We ran HSE03 on a 2D slab of Ga₄S₃Se in No. 8 (1L) (remark: doubtful) and found that its ionization energy is 6.5 eV.